Computed values

tetragonal Ag2SnY2 (P4/mbm, #127) by r²SCAN -> mean atoms-in-molecules (AIM) charge on Y 1.66 e, mean atoms-in-molecules (AIM) charge on Ag -1.25 e, mean atoms-in-molecules (AIM) charge on Sn -0.83 e
Zr7Co2Pd2 (Imm2) by r²SCAN -> mean atoms-in-molecules (AIM) charge on Zr 1.10 e, mean atoms-in-molecules (AIM) charge on Co -2.11 e, mean atoms-in-molecules (AIM) charge on Pd -1.74 e
cubic InIrMgNi (F-43m, #216) by r²SCAN -> mean atoms-in-molecules (AIM) charge on Mg 1.61 e, mean atoms-in-molecules (AIM) charge on Ni -0.36 e, mean atoms-in-molecules (AIM) charge on Ir -1.76 e, mean atoms-in-molecules (AIM) charge on In 0.51 e
NiCo2AsO6 (R3) by r2SCAN+U -> mean atoms-in-molecules (AIM) charge on Ni 1.37 e, mean atoms-in-molecules (AIM) charge on Co 1.47 e, mean atoms-in-molecules (AIM) charge on As 2.82 e, mean atoms-in-molecules (AIM) charge on O -1.19 e
tetragonal As3AuIr4La2 (P-4m2, #115) by r²SCAN -> mean atoms-in-molecules (AIM) charge on La 1.65 e, mean atoms-in-molecules (AIM) charge on Ir -0.68 e, mean atoms-in-molecules (AIM) charge on Au -0.40 e, mean atoms-in-molecules (AIM) charge on As -0.07 e
Ba4Ag3 (R-3m) by r²SCAN -> mean atoms-in-molecules (AIM) charge on Ba 1.04 e, mean atoms-in-molecules (AIM) charge on Ag -1.39 e
hexagonal B4Ir3Ti (P63/m, #176) by r²SCAN -> mean atoms-in-molecules (AIM) charge on Ti 1.65 e, mean atoms-in-molecules (AIM) charge on Ir -0.68 e, mean atoms-in-molecules (AIM) charge on B 0.10 e
cubic Al20ErV2 (Fd-3m, #227) by r²SCAN -> mean atoms-in-molecules (AIM) charge on Er 1.39 e, mean atoms-in-molecules (AIM) charge on V -0.43 e, mean atoms-in-molecules (AIM) charge on Al -0.03 e
orthorhombic Fe2La3Si7 (Cmmm, #65) by r²SCAN -> mean atoms-in-molecules (AIM) charge on La 1.41 e, mean atoms-in-molecules (AIM) charge on Fe -0.43 e, mean atoms-in-molecules (AIM) charge on Si -0.48 e
RhGe (P21/c) by r²SCAN -> mean atoms-in-molecules (AIM) charge on Rh -0.43 e, mean atoms-in-molecules (AIM) charge on Ge 0.43 e
monoclinic F5Mn2 (C2/c, #15) by r2SCAN+U -> mean atoms-in-molecules (AIM) charge on Mn 1.89 e, mean atoms-in-molecules (AIM) charge on F -0.76 e
orthorhombic CrO5S (Pnma, #62) by r2SCAN+U -> mean atoms-in-molecules (AIM) charge on Cr 2.14 e, mean atoms-in-molecules (AIM) charge on S 4.13 e, mean atoms-in-molecules (AIM) charge on O -1.25 e
orthorhombic CuPt2 (Cmcm, #63) by r²SCAN -> mean atoms-in-molecules (AIM) charge on Pt -0.22 e, mean atoms-in-molecules (AIM) charge on Cu 0.44 e
tetragonal B2LaN2Rh2Y (P4mm, #99) by r²SCAN -> mean atoms-in-molecules (AIM) charge on La 1.77 e, mean atoms-in-molecules (AIM) charge on Y 1.94 e, mean atoms-in-molecules (AIM) charge on Rh -0.56 e, mean atoms-in-molecules (AIM) charge on B 0.76 e, mean atoms-in-molecules (AIM) charge on N -2.05 e
rhombohedral Ca3Cu8Zn (R3m, #160) by r²SCAN -> mean atoms-in-molecules (AIM) charge on Ca 1.30 e, mean atoms-in-molecules (AIM) charge on Cu -0.47 e, mean atoms-in-molecules (AIM) charge on Zn -0.10 e
C8H4N2 (P21/c) by r2SCAN+rVV10 -> mean atoms-in-molecules (AIM) charge on C 0.26 e, mean atoms-in-molecules (AIM) charge on H 0.12 e, mean atoms-in-molecules (AIM) charge on N -1.28 e
tetragonal AuCa2MgN (P4/mmm, #123) by r²SCAN -> mean atoms-in-molecules (AIM) charge on Ca 1.38 e, mean atoms-in-molecules (AIM) charge on Mg 1.52 e, mean atoms-in-molecules (AIM) charge on Au -2.05 e, mean atoms-in-molecules (AIM) charge on N -2.23 e
beta-Ti3Au (Pm-3n) by r²SCAN -> mean atoms-in-molecules (AIM) charge on Ti 0.84 e, mean atoms-in-molecules (AIM) charge on Au -2.53 e
cubic Cu4IrZr (F-43m, #216) by r²SCAN -> mean atoms-in-molecules (AIM) charge on Zr 1.73 e, mean atoms-in-molecules (AIM) charge on Ir -1.11 e, mean atoms-in-molecules (AIM) charge on Cu -0.15 e
monoclinic C3In3Ti4W2 (C2/c, #15) by r²SCAN -> mean atoms-in-molecules (AIM) charge on Ti 1.47 e, mean atoms-in-molecules (AIM) charge on W 0.76 e, mean atoms-in-molecules (AIM) charge on In -0.56 e, mean atoms-in-molecules (AIM) charge on C -1.90 e
hexagonal Bi3InZr5 (P63/mcm, #193) by r²SCAN -> mean atoms-in-molecules (AIM) charge on Zr 1.04 e, mean atoms-in-molecules (AIM) charge on In -1.01 e, mean atoms-in-molecules (AIM) charge on Bi -1.39 e
Ti12NiAl3 (P4/mmm) by r²SCAN -> mean atoms-in-molecules (AIM) charge on Ti 0.51 e, mean atoms-in-molecules (AIM) charge on Ni -2.01 e, mean atoms-in-molecules (AIM) charge on Al -1.37 e
La5O4(TeO3)2Br3 (C2/m) by r²SCAN -> mean atoms-in-molecules (AIM) charge on La 2.16 e, mean atoms-in-molecules (AIM) charge on Te 2.32 e, mean atoms-in-molecules (AIM) charge on Br -0.74 e, mean atoms-in-molecules (AIM) charge on O -1.32 e
monoclinic Ir2O7Sr3 (P2/c, #13) by r²SCAN -> mean atoms-in-molecules (AIM) charge on Sr 1.61 e, mean atoms-in-molecules (AIM) charge on Ir 1.73 e, mean atoms-in-molecules (AIM) charge on O -1.18 e
tetragonal La2MgRuSr (P4/mmm, #123) by r²SCAN -> mean atoms-in-molecules (AIM) charge on Sr 0.92 e, mean atoms-in-molecules (AIM) charge on La 0.68 e, mean atoms-in-molecules (AIM) charge on Mg 0.80 e, mean atoms-in-molecules (AIM) charge on Ru -2.94 e
AgCrSe2 (R3m) by r²SCAN -> mean atoms-in-molecules (AIM) charge on Ag 0.36 e, mean atoms-in-molecules (AIM) charge on Cr 1.26 e, mean atoms-in-molecules (AIM) charge on Se -0.81 e
rhombohedral SSi3Te3Y8 (R-3m, #166) by r2SCAN+rVV10 -> mean atoms-in-molecules (AIM) charge on Y 1.61 e, mean atoms-in-molecules (AIM) charge on Si -2.26 e, mean atoms-in-molecules (AIM) charge on Te -1.49 e, mean atoms-in-molecules (AIM) charge on S -1.58 e
rhombohedral AgBTi (R3m, #160) by r²SCAN -> mean atoms-in-molecules (AIM) charge on Ti 1.34 e, mean atoms-in-molecules (AIM) charge on Ag -0.43 e, mean atoms-in-molecules (AIM) charge on B -0.92 e
tetragonal NaCa2C3H (P4/mbm, #127) by r²SCAN -> mean atoms-in-molecules (AIM) charge on Na 0.79 e, mean atoms-in-molecules (AIM) charge on Ca 1.45 e, mean atoms-in-molecules (AIM) charge on C -0.98 e, mean atoms-in-molecules (AIM) charge on H -0.76 e
monoclinic Ac2N2NpTe2 (C2/m, #12) by r2SCAN+rVV10 -> mean atoms-in-molecules (AIM) charge on Ac 2.01 e, mean atoms-in-molecules (AIM) charge on Np 1.83 e, mean atoms-in-molecules (AIM) charge on N -1.66 e, mean atoms-in-molecules (AIM) charge on Te -1.25 e
Na2MgMnF6 (P21/c) by r2SCAN+U -> mean atoms-in-molecules (AIM) charge on Na 0.91 e, mean atoms-in-molecules (AIM) charge on Mg 1.79 e, mean atoms-in-molecules (AIM) charge on Mn 1.64 e, mean atoms-in-molecules (AIM) charge on F -0.87 e
monoclinic B6Ho4O15 (C2/c, #15) by r²SCAN -> mean atoms-in-molecules (AIM) charge on Ho 2.26 e, mean atoms-in-molecules (AIM) charge on B 2.43 e, mean atoms-in-molecules (AIM) charge on O -1.58 e